First-principles data

| formula | symmetry | system | method | remark | result |
|---|---|---|---|---|---|
| wurtzite AlN with Li on 12.5% of the cation sites and P on 12.5% of the cation sites | - | stress-free, one quasi-random Al36Li6P6N48 cell | r2SCAN+rVV10 | this method missed its lab check | electromechanical coupling factor kt² 8.4 % |
| germanium | Fd-3m | Ge-site Pb at the (111) ISF, charge 0 | HSE06 on r2SCAN geometries (VASP) | not checked against measurements | E_seg at the site nearest the fault plane, negative for binding -0.050 eV |
| the gas-phase reaction [ScF3]2 → 2 ScF3 | - | - | a collision-limit estimate on r2SCAN-D4//PBE0-D3(BJ) | not checked against measurements | upper bound on log10(k∞/s⁻¹) at 200 °C -7.9; upper bound on log10(k∞/s⁻¹) at 300 °C -3.3; upper bound on log10(k∞/s⁻¹) at 400 °C -0.1 |
| amorphous HfO2 on amorphous SiO2 | - | added F atom (bonded to 3 Hf at 2.09 to 2.60 Å; 1.6 Å into the amorphous HfO2 from the interface) at an O vacancy with added F (charge -1; 1.6 Å into the amorphous HfO2 from the interface) in a stack | PBEsol ΔSCF on HSE06 geometries | atoms' shifts narrowly missed their lab check; one small model of the interface; includes a wider rearrangement of the stack; atoms move off their sites | F 1s binding energy relative to the valence band maximum of amorphous HfO2, calibrated to one measured peak 683.21 eV |